DFT results

According to r2SCAN meta-GGA, Sr2Pt2In (Immm, orthorhombic) has a heat of formation of -0.88 eV per atom.
At the r2SCAN+U level, SrLaFeO4 (P4/nmm, tetragonal) shows a heat of formation of -2.93 eV per atom.
According to DFT (PBE), Os9Cu (P-3m1, trigonal) has a heat of formation of 0.04 eV per atom.
According to r2SCAN meta-GGA, RbV2OTe2 (P4/mmm, tetragonal) has a heat of formation of -1.39 eV per atom.
At the r2SCAN meta-GGA level, Rb2AgScF6 (Fm-3m) shows a heat of formation of -3.19 eV per atom.
According to r2SCAN+rVV10, KNaPbCl6 (P-31c) has a heat of formation of -1.51 eV per atom.
According to DFT (PBE), NpB2C (R-3m, rhombohedral) has a heat of formation of -0.29 eV per atom.
At the r2SCAN meta-GGA level, CaPt2Cd (I4/mmm, tetragonal) shows a heat of formation of -0.65 eV per atom.
At the r2SCAN meta-GGA level, YNiGe (Imm2, orthorhombic) (without spin polarization) shows a heat of formation of -0.80 eV per atom.
According to r2SCAN+U, trevorite (nickel ferrite) has a heat of formation of -1.48 eV per atom. In the lab, it shows a formation enthalpy of -258.1 kcal/mol (trevorite).
At the r2SCAN+rVV10 level, SbAs3Se6 (Cm, monoclinic) shows a heat of formation of -0.14 eV per atom.
According to DFT (PBE), SrAuP (P63/mmc) has a heat of formation of -0.94 eV per atom.